Computed values

When a nanosheet of BiSbI2Br4 is calculated with hybrid DFT (HSE06) (remark: doubtful: it includes the strain energy of another functional's geometry), the mixing energy relative to isostructural BiSbI6 and BiSbBr6 sheets is 1.151 meV per atom.

When a nanosheet of BiSbI5Br is calculated with DFT (PBE) (remark: doubtful: the cell and its end members may not have kept one structure), the mixing energy relative to isostructural BiSbI6 and BiSbBr6 sheets is 1.215 meV per atom.